Simulation summary

crystal  functional  remark  neutral defect formation energy referenced to Cl₂ gas [eV]
an adatom of Cl on free-standing monolayer 2H-WTe2  HSE06  not checked against measurements  0.25